| Crystal | Method | Remark | log10 of the rate constant of the forward reaction in s⁻¹ at 200 °C | log10 of the rate constant of the forward reaction in s⁻¹ at 300 °C | log10 of the rate constant of the forward reaction in s⁻¹ at 400 °C |
|---|---|---|---|---|---|
| cleavage of CH$_2$C(CH$_2$)NCHC* into CH$_2$C(CH$_2$)N* and CHC* on δ-Ni$_2$Si(100) terminated by Ni (axis convention b < a < c) | harmonic transition-state theory on r2SCAN+rVV10//rev-vdW-DF2 | the same calculation in rev-vdW-DF2 missed its lab check on barriers; the surface itself rearranges | -0.5 | 2.0 | 3.7 |